{"formula": "SrH2", "sg": "Fm-3m", "case": "(111) surface, 10.2 Å film", "xc": "GGA-PBEsol", "remark": "doubtful: it includes the strain energy of another functional's geometry", "surface energy per unit area [J/m²]": 0.36}
{"formula": "MgO", "sg": "Fm-3m", "case": "(001) surface, 8.4 Å film", "lab value": "surface energy = 1.2 J/m² ((001) face, extrapolated to 0 K)", "xc": "WC", "remark": "doubtful: it includes the strain energy of another functional's geometry", "surface energy per unit area [J/m²]": 0.97}
{"formula": "ordered Zr0.5Ti0.5O2(001) surface", "sg": "No. 13", "case": "12.7 Å film", "xc": "GGA-PBEsol", "surface energy per unit area [J/m²]": 1.10}
{"formula": "manganese sulfide (MnS)", "sg": "No. 225", "case": "(110) face, 6.8 Å film", "xc": "DFT-LDA", "surface energy per unit area [J/m²]": 0.97}
{"formula": "strontium subnitride (Sr2N)", "sg": "No. 166", "case": "(11-20) face, 5.7 Å film", "xc": "DFT-LDA", "remark": "doubtful: it includes the strain energy of another functional's geometry", "surface energy per unit area [J/m²]": 0.97}
{"formula": "marcasite-type iron diselenide(100) surface", "sg": "No. 58", "case": "9.4 Å film", "xc": "MACE-MPA-0 (machine-learned potential)", "surface energy per unit area [J/m²]": 1.16}
{"formula": "CdZnSe2", "sg": "P3m1", "case": "(11-20) surface, 4.1 Å film", "xc": "PET-MAD-S 1.6 (machine-learned potential)", "surface energy per unit area [J/m²]": 0.29}
{"formula": "aluminum arsenide (AlAs)", "case": "(110) face, 6.1 Å film", "xc": "GGA-PBEsol", "surface energy per unit area [J/m²]": 0.86}
{"formula": "Co2Pd(100) surface", "sg": "No. 71", "case": "5.2 Å film", "xc": "SevenNet-0 (machine-learned potential)", "surface energy per unit area [J/m²]": 2.27}
{"formula": "IrPt3", "sg": "P4/mmm", "case": "(110) surface, 7.9 Å film", "xc": "optB88-vdW", "remark": "doubtful: it includes the strain energy of another functional's geometry", "surface energy per unit area [J/m²]": 2.30}
{"formula": "rutile HfO2", "sg": "P42/mnm", "case": "(001) surface, 8.0 Å film", "xc": "revTPSS", "remark": "doubtful: it includes the strain energy of another functional's geometry", "surface energy per unit area [J/m²]": 2.13}
{"formula": "zinc-blende HfC", "sg": "F-43m", "case": "(110) surface, 7.1 Å film", "lab value": "HfC (phase not stated): mean surface energy = 1.825 J/m² (1773 K, multiphase equilibrium)", "xc": "r2SCAN meta-GGA", "remark": "doubtful: it includes the strain energy of another functional's geometry", "surface energy per unit area [J/m²]": 2.17}
{"formula": "Si2CGe(11-20) surface", "sg": "No. 156", "case": "8.7 Å film", "xc": "r2SCAN meta-GGA", "surface energy per unit area [J/m²]": 0.37}
{"formula": "CoNi2Si6(001) surface", "sg": "No. 71", "case": "22.9 Å film", "xc": "r2SCAN meta-GGA", "remark": "doubtful: it includes the strain energy of another functional's geometry", "surface energy per unit area [J/m²]": 1.54}
{"formula": "ZrO2", "sg": "Pca21", "case": "(100) surface, 7.8 Å film", "lab value": "ZrO2 (monoclinic, P21/c): mean surface energy = 3.4 J/m² (surface enthalpy, anhydrous surface, averaged over facets, calorimetry on nanoparticles)", "xc": "rigid-ion Morse (force field)", "surface energy per unit area [J/m²]": 2.11}
{"formula": "Hf2Au(110) surface", "sg": "No. 139", "case": "9.1 Å film", "xc": "GGA-PBE", "remark": "doubtful: it includes the strain energy of another functional's geometry", "surface energy per unit area [J/m²]": 1.91}
{"formula": "HgLi3(110) surface", "sg": "No. 225", "case": "9.2 Å film", "xc": "GGA-PBE", "surface energy per unit area [J/m²]": 0.58}
{"formula": "SnPbSi6(11-20) surface", "sg": "No. 160", "case": "8.2 Å film", "xc": "GGA-PBE", "surface energy per unit area [J/m²]": 0.68}
{"formula": "TiTaGe2Si2", "sg": "C2", "case": "(100) surface, 6.4 Å film", "xc": "GGA-PBEsol", "surface energy per unit area [J/m²]": 1.96}
{"formula": "InBNSb", "sg": "R3m", "case": "(11-20) surface, 5.4 Å film", "xc": "r2SCAN meta-GGA", "surface energy per unit area [J/m²]": 0.60}
{"formula": "niobium (Nb)", "case": "(111) face, 13.2 Å film", "lab value": "Nb (Im-3m): mean surface energy = 2.1 J/m² (high temperature, printed temperature unit doubtful)", "xc": "GGA-PBEsol", "surface energy per unit area [J/m²]": 2.65}
{"formula": "Al2Cu(010) surface", "sg": "No. 63", "case": "17.5 Å film", "xc": "EAM (force field)", "surface energy per unit area [J/m²]": 1.34}
{"formula": "diaspore (HAlO2)", "sg": "Pnma", "case": "(110) surface, 6.9 Å film", "lab value": "HAlO2 (boehmite, Cmcm): mean surface energy = 0.5 J/m² (surface enthalpy)", "xc": "GGA-PBEsol", "remark": "doubtful: it includes the strain energy of another functional's geometry", "surface energy per unit area [J/m²]": 2.36}
{"formula": "tetragonal barium peroxide(001) surface", "case": "13.7 Å film", "xc": "GGA-PBE", "remark": "doubtful: it includes the strain energy of another functional's geometry", "surface energy per unit area [J/m²]": 0.19}
{"formula": "monoclinic gallium oxide(110) surface", "case": "12.0 Å film", "xc": "GGA-PBE", "surface energy per unit area [J/m²]": 1.33}
{"formula": "Ti4Al2CN(10-10) surface", "sg": "No. 164", "case": "10.4 Å film", "xc": "GGA-PBE", "remark": "doubtful: it includes the strain energy of another functional's geometry", "surface energy per unit area [J/m²]": 2.60}
{"formula": "YSc2InN4(100) surface", "sg": "No. 139", "case": "7.0 Å film", "xc": "PET-OMAD-S (machine-learned potential)", "surface energy per unit area [J/m²]": 1.05}
{"formula": "TiW2(100) surface", "sg": "No. 69", "case": "6.3 Å film", "xc": "GGA-PBE", "surface energy per unit area [J/m²]": 3.15}
{"formula": "PdNi", "sg": "R-3m", "case": "(10-10) surface, 4.6 Å film", "xc": "DFT-LDA", "surface energy per unit area [J/m²]": 2.25}
{"formula": "wurtzite GaP", "sg": "P63mc", "case": "(11-20) surface, 3.9 Å film", "lab value": "GaP (F-43m): surface energy = 0.94 J/m² ((110) face, fracture energy, fracture experiments)", "xc": "GGA-PBEsol", "remark": "doubtful: it includes the strain energy of another functional's geometry", "surface energy per unit area [J/m²]": 0.66}
{"formula": "TaSiC2(11-20) surface", "sg": "No. 156", "case": "8.0 Å film", "xc": "PET-OMAD-S (machine-learned potential)", "surface energy per unit area [J/m²]": 2.18}
{"formula": "V3GeN(110) surface", "sg": "No. 63", "case": "11.5 Å film", "xc": "WC", "remark": "doubtful: it includes the strain energy of another functional's geometry", "surface energy per unit area [J/m²]": 2.64}